We ran r2SCAN+U on the (01-2) surface of AgNiFe9F30 (P-1) (remark: may be polar) and found that its surface energy is 0.75 J/m2.
We ran r²SCAN on the (103) surface plane of tetragonal tungsten silicide (I4/mmm, #139) and found that its surface energy is 2.57 J/m2.
We ran r2SCAN+U on the (11-26) surface plane of nickel titanium trioxide (R3c, #161) (remark: may be polar) and found that its surface energy is 1.60 J/m2.
We ran r²SCAN on the (012) surface of TcRu3 (Pmmn) and found that its surface energy is 3.19 J/m2.
When the (010) surface plane of magnesium aluminum selenide MgAl2Se4 (Pm, #6) is calculated with r2SCAN+rVV10, the surface energy is 0.67 J/m2.
When the (001) surface plane of calcium manganese bismuth nitride Ca38Mn7Bi15N15 (P4/mmm, #123) is calculated with r2SCAN+rVV10, the surface energy is 1.26 J/m2.
When the (010) surface of ZnIn2As2Te (Pmn21) is calculated with r²SCAN, the surface energy is 0.28 J/m2.
We ran r2SCAN+rVV10 on the (103) surface of Cu2GaBS4 (I-42m) and found that its surface energy is 0.74 J/m2.
When the (0001) surface plane of Mn-Pd compound MnPd2 (P-3m1, #164) is calculated with r²SCAN, the surface energy is 1.14 J/m2.
When the (116) surface of MgGeBi2 (I-42d) is calculated with r2SCAN+rVV10, the surface energy is 0.49 J/m2.
We ran r²SCAN on the (101) surface plane of manganese iron phosphide MnFe2P3 (Pnma, #62) and found that its surface energy is 1.44 J/m2.
When the (101) surface plane of K2Na2VMo3O12 (Fmmm, #69) is calculated with r²SCAN (remark: perhaps lowered by a distortion), the surface energy is 0.65 J/m2.